According to ωB97M-V/SMD//B3LYP-D4, Si-C bond breaking by HF(aq) in SiCN modeled as a Si(NH2)3-CH2SiH3 cluster (3 extra explicit H2O, [etchant] = 1 M, associative pathway) (remark: this method missed its lab check) has a ΔE_elec of the reactant complex vs. separated reactants of -62.9 kJ mol⁻¹, a TS1 electronic energy relative to the free reactants (Si-F bond forms) of -53.6 kJ mol⁻¹, an electronic energy of formation of the first intermediate (adduct) from the isolated reactants of -120.1 kJ mol⁻¹, an electronic energy of the second transition state relative to the separated reactants (Si-O forms and H transfer) of -30.6 kJ/mol, an electronic energy of the adduct intermediate IM2 with respect to the separated reactants of -125.8 kJ mol⁻¹ and an electronic energy of TS3 (Si–C bond cleavage and H transfer) relative to separated reactants of 0.3 kJ mol⁻¹.